DFT results

Calculations on the reaction P-O + HF → P-F + H-O of one molecule with one P-O bond in borophosphosilicate glass with a 3:2:14 molar ratio of boron to phosphorus to silicon (model composition Si28B6P4O75) (at one 1.56 Å bond picked for a low transition state, with the attacked P bonded to 4 O, and the leaving O to 1 P and 1 Si at an angle of 147° to the bond, with the molecule beside it, before it reacts) with r2SCAN+rVV10 (remark: the glass is a bond-switching model) yield an attacked-P Bader charge of 3.79 e, a Bader charge q(O) of the leaving atom of -1.60 e, a Bader charge of the molecule-derived F of -0.81 e and a net atomic charge of the transferred H from Bader analysis of 0.74 e.